GaAl2P3 (space group P3m1), uniaxially strained by -2.4% along [0001] / AM05 / energy relative to the unstrained cell 5.607 meV/atom / uniaxial stress, positive in tension -3.622 GPa